Computed values

| crystal | symmetry | case | functional | remark | result |
|---|---|---|---|---|---|
| B2 RuTi | - | - | r²SCAN+rVV10+SOC | - | density of states within about 0.4 eV of the Fermi level 0.250 states/eV per atom |
| Ge5Se2Sn3Te6 | Cm | - | GGA-PBEsol | - | calculated gap between filled and empty levels 0.017 eV |
| MgTiAu4 | P4/mmm | - | MS1 | doubtful: it includes the strain energy of another functional's geometry | formation energy -0.55 eV/atom |
| Ti | P6/mmm | Ge_Ti (14-fold site), substituted fraction x = 1/36 | SOGGA11 | doubtful: it includes the strain energy of another functional's geometry | substitution energy -1.05 eV |
| ZrSn4S10 | C2/m | sheet, 1 layer | rVV10 | - | electron effective mass 0.90 m_e |
| TaW3Se6Te2 | P-6m2 | Nb substituting for W (next to 3 Se and 3 Te), 1 in 9 | r²SCAN+rVV10 | - | density of states within about 0.4 eV of the Fermi level 0.334 states/eV per atom |
| Ru3NiAl4 | Pmmm | Co substituting for Ni, 1 in 4 | r²SCAN | - | lattice constant a 2.999 Å; lattice constant b 4.144 Å; lattice constant c 8.303 Å; mean distance from the doped site to its 14 nearest neighbours 2.702 Å; change in volume per atom -0.147 % |
| Ag3Sc4Zr | P4/mmm | V_Ag⁰ (14-fold site), simulation box of 32 atoms | GGA-PBEsol | - | density of states within about 0.4 eV of the Fermi level 1.132 states/eV per atom |
| AlMg3Sr4 | P4/mmm | (110)-oriented surface, 14.3 Å thick layer | vdW-DF3-opt2 | - | work function 3.02 eV |
| MoO6Rh2 | P42/mnm | (001)-oriented surface, 18.0 Å thick layer | DFT-LDA | - | work function 4.56 eV |
| InSe3Y | P21/m | - | HSE | - | volume 31.3 Å³/atom |
| Nb14RhTa | P4/mmm | V_Nb⁰ (site 3 of 5), supercell size: 32 atoms, reference: pure elements | GGA-PBEsol | - | formation energy 3.21 eV |
| Cd3Se2Te | Imm2 | (010) surface, 6.6 Å film | GGA-PBEsol | - | electron affinity 4.05 eV |
| Ta2AlC MAX phase | P63/mmc | Ti substituting for Ta, 1 in 16 | r²SCAN | - | density of states within about 0.4 eV of the Fermi level 0.289 states/eV per atom |
| Ge4MnNi4Si2 | I-42m | - | MACE-MPA-0 (machine-learned potential) | - | volume 14.7 Å³/atom |
| AlB2-type Si2Y | - | As_Si, 12.5% As substitution | vdW-DF-C09 | - | density of states within about 0.4 eV of the Fermi level 0.490 states/eV per atom |